Simulation summary

PBEsol gives the band of the bend of SiH bonded to Ge and two Si (mixed with the bend of SiH bonded to three Si; 2 modes per cell) at the reacting site after the step Cl* + H* → HCl(g) (at two bonded surface atoms (Si-Cl and Ge-H)) on otherwise H-covered Si(110) (1.3 nm² cell) (remark: not checked against measurements; the product may have lower forms) an IR intensity per cell with the field normal to the surface of 0.2 km/mol.

PBEsol gives the band of the antisymmetric C-H stretch of CH3 bonded to Si (2 modes per cell) at the reacting site after the step O-H* + SiMe2(NMe2)2 → O-SiMe(NMe2)2* + CH4 on α-cristobalite SiO2(101) surface with 4.9 single silanol groups per nm² (in-plane cell area of 1.6 nm²) (remark: not checked against measurements; the product may have lower forms; rough, from few k-points) an IR band intensity per simulation cell (sum over both field directions parallel to the surface) of 2.8 km/mol.